Computed values

As₂CoNi (space group P-3m1), (11-20) facet, t_film = 9.0 Å by PBEsol (remark: doubtful: it includes the strain energy of another functional's geometry) => surface formation energy 1.27 J/m^2
C54 titanium disilicide, (100) facet, t_film = 4.8 Å by PBE (remark: doubtful: it includes the strain energy of another functional's geometry) => surface formation energy 1.96 J/m^2
C₄Mo₃W (space group Imm2), (100) facet, t_film = 7.2 Å by PET-MAD-S 1.6 (machine-learned potential) => surface formation energy 3.60 J/m^2
rock-salt silver monobromide (space group Fm-3m), (001) facet, t_film = 14.6 Å by LDA (remark: doubtful: it includes the strain energy of another functional's geometry) => surface formation energy 0.33 J/m^2
B20 NiSi (space group P213), (001) surface, 6.7 Å film by LDA (remark: doubtful: it includes the strain energy of another functional's geometry) => surface formation energy 1.21 J/m^2
zinc-blende indium mononitride, (110) facet, t_film = 14.1 Å by BLYP => surface formation energy 1.09 J/m^2
beta-iron monoboride, (001) facet, t_film = 5.9 Å by PBEsol => surface formation energy 3.23 J/m^2
alpha-quartz SiO2 (space group P3221), (0001) surface, 7.3 Å film by PBE => surface formation energy 2.17 J/m^2; vs expt.: SiO2 (quartz, P3121): mean surface energy 0.78 J/m² (powder)
fcc titanium, (001) facet, t_film = 18.3 Å by PBE (remark: doubtful: it includes the strain energy of another functional's geometry) => surface formation energy 1.59 J/m^2; vs expt.: Ti (phase not stated): mean surface energy 1.69 J/m² (at melting point)
Hf₄SnZn (space group C2/m), (010) facet, t_film = 5.4 Å by PBE (remark: doubtful: it includes the strain energy of another functional's geometry) => surface formation energy 1.80 J/m^2
HfO₂ (hafnium(IV) oxide) (space group Pca2₁), (100) facet, t_film = 10.4 Å by r²SCAN (remark: doubtful: it includes the strain energy of another functional's geometry) => surface formation energy 1.58 J/m^2
AlGaO₃ (space group R-3), (0001) facet, t_film = 13.4 Å by MACE-MPA-0 (machine-learned potential) => surface formation energy 1.01 J/m^2